Calculated properties

We ran HSE06 ΔSCF on r2SCAN+rVV10 geometries on a surface Hf atom (bonded to 6 O, and to O of the adsorbate; 3.3 Å below the adsorbate-free surface's top heavy atom) beside intact adsorbed EtOH on amorphous HfO2 with 6.7 OH groups/nm² (coverage 0.84 per nm²) (remark: its lab check passed, but had no case like this; one small patch, and a learned potential made the glass; its calibration, in a metal, may not carry over; less sure for a transition metal in a compound) and found that its core-level Hf 4f7/2 binding energy (from the vacuum level of the adsorbate-free surface, calibrated to one measured line) is 20.80 eV.